When a surface Pt atom (bonded to 9 Pt, and to Cl of the adsorbate; level with the adsorbate-free surface's top heavy atom; one of 3 alike) beside the adsorbed product of the step TiCl4 → TiCl3* + Cl* on pristine platinum (111) substrate (surface coverage 0.94 nm⁻²) is calculated with r2SCAN on r2SCAN+rVV10 geometries (remark: the program warned about the relaxation's electronic state; the product may have lower forms), the Bader charge of Pt (ground state) is 0.05 e, the Bader charge of Pt (with the core hole, counting its charge) is 0.09 e and the range of the initial-state Pt 4f7/2 shifts over the like atoms (highest less lowest) is 0.08 eV.